formula  symmetry  case  functional  result
Mo1 N2 V1  P6̄m2, hexagonal  keeping the NbMoN₂ lattice  TPSS  average DOS within approximately ±0.2 eV of the Fermi level 0.503 states/eV per atom; avg. Fermi velocity v_F 3.140 10⁵ m/s
Pt2MnGa  Fm-3m  -  r2SCAN  average DOS within approximately ±0.2 eV of the Fermi level 0.448 states/eV per atom; avg. Fermi velocity v_F 7.515 10⁵ m/s; near-E_F spin polarization -16.78 %; max. atomic spin moment m_s 4.021 μ_B
Hf3Te4  R-3m  +1.5% biaxial strain in the (0001) plane, other dimensions held  rev-vdW-DF2  average DOS within approximately ±0.2 eV of the Fermi level 0.772 states/eV per atom
Nb1 V1  Cmmm, orthorhombic  -  PBEsol  average DOS within approximately ±0.2 eV of the Fermi level 1.504 states/eV per atom; avg. Fermi velocity v_F 4.193 10⁵ m/s
Ca1 Cu1 Zn4  Cmmm, orthorhombic  biaxial ε_∥ = -0.75%, (001) plane  PBE+D3(BJ)  average DOS within approximately ±0.2 eV of the Fermi level 0.407 states/eV per atom
ordered InP₀.₅Sb₀.₅  P3m1, trigonal  at 1 gigapascals  MS2  average DOS within approximately ±0.2 eV of the Fermi level 0.027 states/eV per atom
Ni1 Se2 Zn1  R3̄m, rhombohedral  -  PBE  average DOS within approximately ±0.2 eV of the Fermi level 0.633 states/eV per atom; avg. Fermi velocity v_F 4.920 10⁵ m/s
As1 Ga3 P1 Sb1  P3m1, trigonal  keeping the Al₃PAsSb lattice  PBE+D3  average DOS within approximately ±0.2 eV of the Fermi level 0.034 states/eV per atom